Formula  Space group  Theory  Calculated bandgap energy [eV]
monoclinic CuIn4Sb  C2/m  HISS+SOC  0.00